Simulation summary

PBEsol (partly with r²SCAN force constants) + T-matrix and Boltzmann transport gives a platinum substitutional on indium in IGZO in R3m (ordered host, 1×10²⁰ defects per cm³ in charge state +1, at 300 K, within the RTA, excluding free-carrier scattering) (remark: the same calculation in r2SCAN missed its lab check on dopants that give free carriers; the defect's scattering is probably a little low; the real, disordered material conducts heat much less well) a mean free path below which phonons carry 50% of the heat of 190 nm.